DFT (PBEsol) gives the (11-20) surface of CdZnO2 [R3m] (8.4 Å film) a computed direct gap E_g,dir of 0.759 eV.
DFT (PBEsol) predicts that the (110) surface of Co-Pd-Ni compound CoPd₂Ni [Pmm2, #25] (thickness t = 8.5 Å) has a net magnetic moment μ of 0.83 μB/atom.